Simulation summary

## Cd2Hg2ZnS5 (space group R3m), +0.75% biaxial strain in the (0001) plane
DFT (PBEsol) results
calculated minimum direct band gap: 0.186 eV

## PdPbF6 (space group R-3m)
DFT (PBEsol) results
mean atomic volume: 13.3 Å³ per atom